Formula  Case  Theory  Remark  Final-state (FS) bond length of the new Mo–H bond [Å]
Cu2O(100) with 5.6 bridging OH per nm² (a model of copper's native oxide), carrying the product of O-H* + MoCl5 → O-MoCl4* + HCl  reaction MoCl4* + H2 → MoHCl3* + HCl, supercell area of 1.43 nm²  r2SCAN+rVV10  -  1.69
amorphous HfO2 with 6.7 OH per nm², carrying the product of MoF6 → MoF5* + F* (with one of the surface's O pulled off it and onto the Mo in the product's settled form)  reaction MoOF5* + H2 → MoHOF4* + HF, 1.19 nm² cell  r2SCAN+rVV10  one patch of a glass that a learned potential made; the precursor's own reaction is doubtful  1.72